DFT results

Calculations on CaFeMoSb2(PO4)6 in R3 (carriers: both) with HSE06 (remark: without spin-orbit coupling) yield a smallest HSE06-calculated vertical energy distance from the hole band to the next band near the VB edge of 0.00 eV.